Simulation summary

At the ωB97X-D3(BJ) level, the gas-phase ligand exchange Co(CH2CHCH2)(CO)3 + SiH3N(CH3)2 → Co(N(CH3)2)(CO)3 + SiH3CH2CHCH2 shows a Si–C internuclear separation for the new bond in the second-listed product of 1.88 Å, a Mayer bond order of the second product's new silicon–carbon bond of 1.03 and a charge on the silicon centre in the second product by Hirshfeld partitioning of 0.31 e. At the PBE0-D3(BJ) on r2SCAN+rVV10 geometries level, the reaction Si-H + HF → Si-F + H2 of one molecule with one Si-H bond in Si-rich hydrogenated amorphous silicon nitride (a-SiN:H, 13 at.% H, Si52N56H16 supercell) (lowest found in a search over such bonds) (remark: the same calculation in r2SCAN+rVV10 missed its lab check on reaction energies; the glass is a bond-switching model) shows a ΔEr (free gas + empty glass → reacted glass + free gaseous byproduct, < 0 if favorable) of -1.38 eV. According to rev-vdW-DF2, the reaction BHN(C(CH3)(NCH3))(CH3)* → BN(C(CH3)(NCH3))(CH3)* + H* on Ru(0001) (remark: this method missed its lab check) has a reaction barrier measured from the adsorbed reactant of 0.24 eV. According to ωB97M-V//ωB97X-D3(BJ), gaseous FeCl2(CO)4⁺ (cation of: tetracarbonyldichloroiron) has a ground-state 2S + 1 value of 2.